DFT results

## pristine (-111) facet of m-ZrO2, Zr atom (in C6H18N3Zr; bonded to 3 N, and to 3 O of the surface) of reacted Zr(NMe2)4 (split into C6H18N3Zr (on O and Zr) and C2H6N (on Zr)), coverage 0.75 per nm²
HSE06 ΔSCF on r2SCAN+rVV10 geometries results
remark: its lab check passed, but had no case like this; other products may be lower; less sure for a transition metal in a compound
Zr 3d5/2 BE shift from the substrate signal: -0.58 eV